First-principles data

Formula	Symmetry	System	Functional	Remark	Result
Ru	P63/mmc	under a constant hydrostatic pressure of 4 GPa, in tension along [0001], other stresses relaxed, stress and strain counted from the hydrostatic state	r2SCAN	-	strain perpendicular to both the pulling direction and [2$\bar{1}$$\bar{1}$0] at 1% axial extension -0.2 %; strain perpendicular to both the pulling direction and [2$\bar{1}$$\bar{1}$0] at 2.5% axial extension -0.6 %; strain perpendicular to both the pulling direction and [2$\bar{1}$$\bar{1}$0] at 5% axial extension -1.0 %; strain perpendicular to both the pulling direction and [2$\bar{1}$$\bar{1}$0] at 7.5% axial extension -1.4 %
monoclinic HfO$_{2}$($\bar{1}$11) hydroxylated to 2.3 bridged and 2.3 terminal OH groups/nm²	-	intact adsorbed HfF4, surface coverage 0.76 nm⁻²	r²SCAN on r²SCAN+rVV10 geometries	-	ΔE$_{vac}$ relative to the adsorbate-free surface 0.64 eV
(0001) LaF$_{3}$ surface	-	reaction La* + 3 F* + Al(CH3)3(g) → La vacancy + LaF2(CH3)(g) + AlF(CH3)2(g) at a top La atom (originally bonded to 9 F), 1.33 nm² surface cell	HSE06-D3(BJ)//r²SCAN+rVV10	r2SCAN+rVV10 missed its lab check on which materials etch	overall reaction energy per removed atom 6.58 eV
the aqueous cleavage of the Ge-Si bond of GeH(SiH3)(OH)-SiH3 (a cluster model of SiGe) by F⁻	-	3 further explicit waters, etchant at 1 mol/L, direct path with no adduct	ωB97M-V/SMD//B3LYP-D4	this method missed its lab check; no saddle was found, so a constrained structure stands in for it	G$_{rel}$ of the first TS (Ge-F forming, Ge-Si breaking) at 25 °C, referenced to the free reactants 135.4 kJ/mol
a free-standing (100) film of 8 cation layers cut from rock salt (Fm-3m) ZnO	-	bare	r²SCAN+rVV10	this method missed its lab check	deviation of the cation interplanar spacing d_1,2 from its bulk value (planes indexed from the surface, averaged over the two film surfaces) -1.9 %; deviation of the cation interplanar spacing d_2,3 from its bulk value (planes indexed from the surface, averaged over the two film surfaces) 0.6 %; deviation of the cation interplanar spacing d_3,4 from its bulk value (planes indexed from the surface, averaged over the two film surfaces) -0.2 %; deviation of the cation interplanar spacing d_4,5 from its bulk value (planes indexed from the surface, averaged over the two film surfaces) 0.0 %
zincblende BAs	-	Ti interstitial	DD-RSH-CAM	-	nearest-neighbor Ti-B distance (charge state +2) 2.13 angstrom; nearest-neighbor Ti-B distance (charge state 0) 2.05 angstrom; nearest-neighbor Ti-B distance (charge state -1) 2.06 angstrom
Ga dangling bond (backed by three As) with added H near the interface of HfO2 on GaAs(110)	-	interface 1 (upper (110) face of GaAs under HfO$_{2}$), 0.9 Å into GaAs	r2SCAN	one site in one model; a lower structure may be missing; not checked against measurements	passivation reaction energy E$_{r}$ (products minus reactants) using H$_{2}$ molecules as the reference, with the Fermi level halfway between the GaAs band edges -0.52 eV
amorphous In-Ga-Zn oxide (In:Ga:Zn = 10:1:1)	-	In atom (with a share of the trapped electrons; neighbours O at 2.15, 2.21, 2.24, 2.27 and 2.42 Å; nearest metal In at 3.20 Å; 1.81 Å from the defect) at an O vacancy (charge 0; the missing O was bonded to 3 In; nearest metals In at 1.8 Å, In at 1.8 Å, In at 3.0 Å, In at 3.2 Å and In at 3.5 Å)	r²SCAN ΔSCF	not checked against measurements; a learned potential made the glass	In 3d core-level shift (CLS) from the mean In binding energy in the pristine film -0.24 eV
NiAl (110), bare	-	reaction MoO2Cl2 → MoO2Cl* + Cl*, 0.92 nm² supercell	rev-vdW-DF2//r²SCAN+rVV10	r2SCAN+rVV10 missed its lab check on barriers; a higher saddle may lie on the way; a structure isn't fully relaxed	barrier height measured from the adsorbed state 0.20 eV
gas-phase reaction SiCl(OMe)3 → SiCl(OMe)2 + OMe	-	-	PBE0-D3(BJ)	-	Si-O bond distance to the departing ligand in the reactant complex 1.613 angstrom; overall Wiberg-Mayer bond order between the leaving ligand and the rest of the complex 0.79; relaxed force constant of the breaking bond 519 N/m; q$_{Bader}$(leaving ligand) in the reactant -0.81 e; ΔE$_{elec}$ for dissociation into unrelaxed fragments 505 kJ/mol
amorphous In-Ga-Zn-O (In:Ga:Zn = 2:1:2)	-	Ga atom (bonded to 5 O; 2.40 Å from the defect) at an O vacancy holding two H (charge +2; as one H on metal and a hydroxyl; the missing O was bonded to 2 In, 1 Ga and 1 Zn; nearest metals Zn at 1.9 Å, In at 2.2 Å, Ga at 2.4 Å, In at 2.6 Å and Zn at 3.2 Å)	HSE06 on r²SCAN geometries	such values missed their lab check; a learned potential made the glass; the sign means little, as η is near 1	⁷¹Ga quadrupolar coupling constant C_Q 23.1 MHz
gaseous SeS2	-	name: selenium disulfide	ωB97X-D3(BJ)	-	Hirshfeld charge of the selenium atom 0.25 e; q$_{Hirshfeld}$ per S atom -0.13 e
GdScO$_{3}$ perovskite	-	(001) film at +3% biaxial strain, space group Cc, pseudocubic axes a ≤ b, single domain at 0 K and fixed strain	r²SCAN+rVV10 with PBEsol's Born charges and ε∞	not checked against measurements; r2SCAN+rVV10 missed a lab check of how strain shifts anatase's soft mode	out-of-plane ΔP at 1 MV/cm (softer polarity) 1.52 μC cm⁻²; energy stored per unit volume at a through-thickness field of 1 MV/cm of the softer polarity 0.79 J/cm³
a free-standing (100) film of 6 cation layers cut from antipolar orthorhombic (Pbca) Hf0.5Zr0.5O2	-	indexed on a 10.0 × 5.2 × 5.1 Å cell, Hf and Zr in alternate planes, at -3% biaxial strain, bare	r²SCAN+rVV10	not checked against measurements; it may have no barrier to the lower form; only metastable	cation layer 1 effective coordination number (layers numbered from the surface, mean of top and bottom) 4.95; cation layer 2 effective coordination number (layers numbered from the surface, mean of top and bottom) 5.8; cation layer 3 effective coordination number (layers numbered from the surface, mean of top and bottom) 6.9
polar orthorhombic (Pca21) Hf0.5Zr0.5O2 with Pb on 3.12% of the cation sites and compensating vacancies on 1.56% of the O sites	-	stress-free, one quasi-random Zr16Hf15PbO63 cell	r²SCAN+rVV10	not checked against measurements	unit-cell dimension a 5.267 angstrom; lattice constant b 5.036 angstrom; lattice parameter c 5.081 angstrom
disordered RuO$_{2}$/Ru(0001) with 3.8 OH nm⁻², a stand-in for ruthenium's native oxide	-	reaction pyridine → C5H5N* (in which its C bonds to the surface's O), surface cell area 1.57 nm², p = 10 Pa	transition-state theory on rev-vdW-DF2//r²SCAN+rVV10	this method missed its lab check on sticking probabilities; a higher saddle may lie on the way; includes a rearrangement of the surface; its electronic state is in doubt; one patch of a glass that a learned potential made; the product can fall back, so it assumes a further step that takes 1 s; with estimated vibrations	log₁₀ of the net reaction rate per surface site (s⁻¹) at 150 °C, side reactions ignored -15.5; log₁₀ of the net reaction rate per surface site (s⁻¹) at 250 °C, side reactions ignored -13.8; log₁₀ of the net reaction rate per surface site (s⁻¹) at 350 °C, side reactions ignored -13.8; log₁₀ of the net reaction rate per surface site (s⁻¹) at 450 °C, side reactions ignored -13.8
Pt(111) (clean surface)	-	reaction HfCl4 → HfCl3* + Cl* at a full inhibitor layer of butanethiol (bound by BuSH → C4H9S* + ½ H2; 5.4 per nm²), less one molecule per cell,, surface cell area 1.67 nm², p = 10 Pa	transition-state theory on optB88-vdW//r²SCAN+rVV10	not checked against measurements; from a constrained structure, not a true saddle; the inhibitors move aside, over an unknown barrier; the product can fall back, so it assumes a further step that takes 1 s; the top may be a constrained point on the way into the layer; with estimated vibrations	log₁₀ of the net reaction rate per surface site (s⁻¹) at 150 °C, side reactions ignored -2.9; log₁₀ of the net reaction rate per surface site (s⁻¹) at 250 °C, side reactions ignored -4.8; log₁₀ of the net reaction rate per surface site (s⁻¹) at 350 °C, side reactions ignored -5.9
hexagonal AlTa$_{2}$C	P6$_{3}$/mmc	substitutional Co impurity at the Ta site	RPBE on r²SCAN geometries	-	μ(Co) 1.03 μB
lone Bi atom on free-standing graphene with a N–O alternately co-doped double vacancy (4 rim atoms substituted)	-	-	rev-vdW-DF2 on r²SCAN+rVV10 geometries	the same calculation in r2SCAN+rVV10 missed its lab check; may not be converged	adsorption energy at the most stable site, relative to the isolated atom (positive = bound) 0.52 eV; relative energy of the deepest site (zero: adatom on pristine sheet) -0.34 eV
wurtzite AlN	P63mc	Gd on Al's site, neutral, 1e20 defects/cm³, averaged over directions	PBEsol (partly with r²SCAN force constants) + T-matrix and Boltzmann transport	the same calculation in r2SCAN missed its lab check	LTC at 300 K with the defect modelled solely by its mass difference ΔM 117 W m⁻¹ K⁻¹; lattice thermal conductivity κ$_{L}$ at 300 K including only the force-constant perturbation of the defect 159 W m⁻¹ K⁻¹
gas-phase dissociative ionization e⁻ + VCl3(OEt) → VCl3 + OEt⁺ (rearranged) + 2 e⁻	-	-	r²SCAN-D4//ωB97X-D3(BJ)	not checked against measurements	reaction threshold energy from thermochemistry at 0 K 9.95 eV
amorphous In-Ga mixed oxide with a molar In-to-Ga ratio of 1:2	-	Ga atom (bonded to 5 O at 1.91 to 2.11 Å), defect-free, melt-quenched sample 1	r²SCAN with semicore states	such values missed their lab check; a learned potential made the glass	⁷¹Ga quadrupolar coupling constant C_Q 15.0 MHz
vitreous Si$_{4}$O$_{5}$N$_{2}$	-	one NH3 molecule	transition-state theory on r²SCAN on r²SCAN+rVV10 geometries	not checked against measurements; a learned potential made the glass; uncertain by an order of magnitude or more; a real film may be far more permeable; in some cells a lower path may be missing, or one of the path's saddles is unconfirmed, so the barrier may be too low	log10 permeability in mol/(m s Pa) at 200 °C (dilute-gas limit, median of 5 cells) -29.9; log10 permeability in mol/(m s Pa) at 400 °C (dilute-gas limit, median of 5 cells) -25.7; log10 permeability in mol/(m s Pa) at 900 °C (dilute-gas limit, median of 5 cells) -21.3
RhCl(CO)(a) → RhCl(a) + CO(a) on chlorine-precovered rhodium (111) at 3.0 Cl nm⁻²	-	surface cell area 1.01 nm²	r²SCAN+rVV10//rev-vdW-DF2	this method puts whole depositions too far uphill; the slab's lower magnetic state isn't used	reaction energy at infinite separation of the adsorbed species 0.58 eV